Simulation summary

crystal & space group & case & measured & method & remark & result \\
\hline
Al$_3$Cu & P4/mmm & - & - & LDA & - & formation energy -0.1 eV per atom \\
TeO2 & Pmc21 & - & TeO2 (tetragonal, P41212): density 5.99 g/cm³ (298 K, X-ray density) & PBE+D3(BJ) & - & density 5.748 g/cm³; lattice constant a 5.345 Å; lattice constant c 7.862 Å \\
wurtzite AlAs & - & - & AlAs (F-43m): shear modulus 42.4 GPa, Young's modulus 116 GPa & SevenNet-l3i5+D3(BJ) (machine-learned potential) & - & shear modulus (Hill average) 29.71 GPa; Young's modulus (Hill average) 78.52 GPa; elastic constant C11 115.5 GPa; elastic constant C12 57.53 GPa; elastic constant C13 44.30 GPa; elastic constant C33 136.3 GPa \\
SnGeSi$_6$ & R3m & under biaxial strain of +3.6% in the (0001) plane, other dimensions fixed & - & PBE & - & mean distance to the nearest neighbour 2.459 Å; shortest distance from Ge to its first shell of neighbours 2.513 Å; longest distance from Ge to its first shell of neighbours 2.618 Å \\
Mo5S4Se6 & P-3m1 & on the lattice of Sn5S4Se6 & - & rev-vdW-DF2 & - & density of states within about 0.4 eV of the Fermi level 1.270 states/eV per atom; spin polarisation near the Fermi level 1.99 %; largest spin moment on one atom 0.379 μB \\
fluorite-type CuAl$_2$ & - & (001) plane strained biaxially by -2% & - & PBEsol & - & lowest optical phonon at the zone centre (negative if imaginary) 270.9 cm⁻¹ \\
AuBr & - & sheet & - & PW91 & - & ionization energy 5.5 eV \\
CoRuSi4 & I41/amd & - & - & MACE-MPA-0 (machine-learned potential) & - & volume 14 Å³ per atom \\
gamma-GaSe & R3m & (0001) plane strained biaxially by +2% & unstrained GaSe (phase not stated): electron mass 0.5 m_e (in the basal plane) & r2SCAN+D3(BJ) & - & electron effective mass 0.13 electron masses \\
AlTi$_4$N$_3$ & P6$_3$/mmc & (0001) plane strained biaxially by +1.6% & - & GFN1-xTB (tight binding) & - & energy relative to the unstrained cell 5.885 meV/atom; mean in-plane stress, positive in tension 5.463 GPa \\
PdPt$_2$Fe & P4/mmm & with the lattice vectors of FePt$_2$Ni & - & PET-OMat-S (machine-learned potential) & without LO-TO splitting & highest zone-center phonon 274 cm⁻¹ \\
InGaPAs & I212121 & -0.5% uniaxial strain along [010] & - & PBE & - & calculated smallest direct gap 0.227 eV \\
Nb$_3$SnGe$_4$ & Pmm2 & - & - & MACE-MPA-0 (machine-learned potential) & - & volume 21 Å³ per atom \\
TiMoS2Se2 & P3m1 & - & - & GFN1-xTB (tight binding) & doubtful: it relaxed to a cell whose proportions differ from the given one's by over 8% & volume 19 Å³ per atom \\
Sn$_5$Ge$_7$ & C2 & under biaxial strain of +3% in the (010) plane, other dimensions fixed & - & r2SCAN & - & mean distance to the nearest neighbour 2.623 Å; shortest distance from Sn to its first shell of neighbours 2.697 Å; longest distance from Sn to its first shell of neighbours 2.929 Å \\
Sb3Te4 & P63/m & - & - & MACE-MPA-0 (machine-learned potential) & without LO-TO splitting & highest zone-center phonon 147 cm⁻¹ \\
Zr3Ge3N8 & R3 & - & - & PBE0@PBE & - & calculated smallest direct gap 3.059 eV \\
HgPbI$_4$ & R$\bar{3}$m & - & - & PBE+D3(BJ) & - & volume 39 Å³ per atom \\
Al$_8$Co$_4$Ti & I4/mmm & - & - & PBE & - & formation energy -0.4 eV per atom \\
CsCl-type ZnMn & - & under biaxial strain of -3.6% in the (001) plane, other dimensions fixed & - & PBE & doubtful & energy relative to the unstrained cell 25.03 meV/atom \\
LiAg$_5$F$_6$ & P$\bar{3}$m1 & under biaxial strain of -3% in the (0001) plane, other dimensions fixed & - & PBE & - & calculated band gap 0.0 eV \\
RuW & Cmmm & with the lattice vectors of WMo & - & LDA & - & density of states within about 0.2 eV of the Fermi level 1.267 states/eV per atom; mean Fermi velocity 4.225 10⁵ m/s \\
Li$_2$GeO$_3$ & Cmc2$_1$ & - & - & PBE & - & electron effective mass 0.53 electron masses \\
orthorhombic TiLa$_2$O$_5$ & - & under biaxial strain of +2% in the (001) plane, other dimensions fixed & - & PBEsol & - & hole mass (harmonic mean over directions) 2.718 m_e; energy relative to the unstrained cell 10.32 meV/atom; mean in-plane stress, positive in tension 5.237 GPa \\